{"formula": "cesium thallium gallium chloride (Cs₂TlGaCl₆)", "sg": "#225", "xc": "HSE06 hybrid DFT", "computed bandgap [eV]": 3.23}
{"formula": "InGeF₅", "sg": "#12", "xc": "HSE06 hybrid DFT", "computed bandgap [eV]": 4.01}
{"formula": "barium strontium lead bromide (BaSr₂PbBr₈)", "sg": "#47", "xc": "HSE06 hybrid DFT", "computed bandgap [eV]": 4.57}
{"formula": "Bi₂GeS₄", "sg": "#166", "xc": "HSE06 hybrid DFT", "computed bandgap [eV]": 1.22}